Simulation summary

| Compound | Symmetry | System | Functional | Remark | Result |
|---|---|---|---|---|---|
| (GdₓLa₁₋ₓ)₂Sn₂O₇ (x = 0.625) | Fd3̄m | randomly mixed alloy | DFT (r2SCAN) | - | ΔEf -2.81 eV per atom |
| Cu₂HgSiS₄ | Pmn2₁ | Dy-for-Hg substitution (Dy_Hg), in the growth regime where the defect forms most readily | r²SCAN with HSE06 band edges | further charges may be stable | energy of defect formation with the Fermi level at the gap centre 1.23 eV |